Computed values

r2SCAN+rVV10 predicts that a (010) slab of Ni2AlP [P2_1/c] (8.2 Å thick film) (remark: doubtful: it includes the strain energy of another functional's geometry) has a surface energy of 1.8 J/m2.
HSE06 predicts that Vac_O[0] (1-fold site) in SrHfV2O8 [P-3m1] (supercell of 36 atoms) (remark: doubtful: a hybrid seldom loses a moment, so this one has probably kept a false state from its start) has a calculated widest gap near the Fermi level of 2.627 eV, a calculated gap between filled and empty levels of 2.086 eV, a net spin moment of the cell of 0.000 μB and a largest spin moment on one atom of 0.000 μB.
PBEsol predicts that a (001) slab of TiPdP [Pnma] (3.6 Å thick film) has a mean distance to the nearest neighbour of 2.395 Å, a distance between the film's outermost nuclei of 2.288 Å and a shortest distance between two atoms of 2.376 Å.
HSE06 predicts that V_Sc[0] (next to 1 Ga, 7 Ru and 6 Sc) in Sc4Ru3Ga [R-3m] (supercell of 32 atoms) has a density of states within about 0.4 eV of the Fermi level of 0.407 states/eV per atom.